First-principles data

Within MACE-MPA-0 (machine-learned potential), Ti6Ni3AgAl2 (I4mm) is found to have an average volume per atom of 15.0 Å³/atom.
NiCoFe₂Sn₄Zr₄ (P4, no. 75) was studied in GGA-PBEsol, where its average volume per atom equals 17.4 Å³/atom.